DFT results

## Sc3RhGa3Ge2 (P-62m)
r²SCAN results
n(Ga 4p) per atom summed over filled states: 2.3
occupied Ga 4p band centre relative to E$_{F}$: -4.11 eV
n(Ge 4s) per atom summed over filled states: 1.3
occupied Ge 4s band centre relative to E$_{F}$: -9.52 eV
n(Ge 4p) per atom summed over filled states: 3.1
occupied Ge 4p band centre relative to E$_{F}$: -3.59 eV